{"formula": "KHCl2", "sg": "No. 140", "xc": "r2SCAN+rVV10", "remark": "doubtful", "hole mass (harmonic mean over directions) [m_e]": 1.338}
{"formula": "CSe2", "sg": "No. 64", "xc": "DFT-LDA", "remark": "doubtful: it relaxed to a cell whose proportions differ from the given one's by over 8%", "hole mass (harmonic mean over directions) [m_e]": 0.440}
{"formula": "BiOF", "sg": "No. 166", "xc": "rVV10", "hole mass (harmonic mean over directions) [m_e]": 1.657}
{"formula": "CS2", "sg": "No. 136", "xc": "rVV10", "remark": "doubtful", "hole mass (harmonic mean over directions) [m_e]": 1.016}
{"formula": "RbKC2O2", "sg": "No. 63", "xc": "HSE06 hybrid DFT", "remark": "doubtful", "hole mass (harmonic mean over directions) [m_e]": 2.626}
{"formula": "C3H3N7S3", "sg": "P-1", "case": "at 1.5 GPa", "xc": "PBEsol+D3", "remark": "doubtful", "hole mass (harmonic mean over directions) [m_e]": 4.934}
{"formula": "Ba4CdO5", "sg": "No. 87", "case": "using the Ba4SrO5 cell parameters", "xc": "DFT (PBEsol)", "remark": "doubtful", "hole mass (harmonic mean over directions) [m_e]": 1.056}
{"formula": "Mg2LaZnSb3", "sg": "No. 194", "xc": "r2SCAN meta-GGA", "hole mass (harmonic mean over directions) [m_e]": 0.156}